Calculated properties

At the DFT (r2SCAN) level, tetragonal NbMn$_{2}$Al$_{5}$ (space group I4/mmm, no. 139) shows a reflectance (450 nm) of 51 %, a reflectance (550 nm) of 52 %, a reflectance (633 nm) of 54 % and a reflectance (650 nm) of 55 %.